First-principles data

At the DFT-r2SCAN level, IrInSn3 [Pmma] shows an optical reflectivity R at 450 nm of 53 %, an optical reflectivity R at 550 nm of 56 %, an optical reflectivity R at 633 nm of 55 % and an optical reflectivity R at 650 nm of 54 %.
At the DFT-r2SCAN level, Ba$_{3}$LaSn$_{2}$O$_{9}$ [P-3m1, #164] shows a ρλ product along the least favorable axis of 94.4 ×10⁻¹⁶ Ω m² and a transport spin polarization P$_{t}$ of -99 %.
According to r²SCAN+U, MnInMoF6 [P-31c] has a width of the fully spin-polarized energy window below the VBM of 0.59 eV and a fully spin-polarised energy range at the bottom of the conduction band of 0.32 eV.
According to DFT-HSE06, KLiZnH$_{4}$ [P6$_{3}$, #173] has a calculated E$_{g}$ of 5.6 eV.